Computed values

DD-PBE0 predicts that O2 as a molecular interstitial in an amorphous InGaZnO4 matrix (site bordering a void, geometry at charge 0: spin-triplet O2, one O without metal bonds, the other with d(O–Zn) = 2.46 Å) (remark: a learned potential made the glass; not checked against measurements, and a related check on crystals missed; one site in one model) has a (0/-2) charge transition level below the CBM of 1.18 eV, a (0/-1) charge transition level below the CBM of 1.69 eV and a (-1/-2) charge transition level below the CBM of 0.67 eV.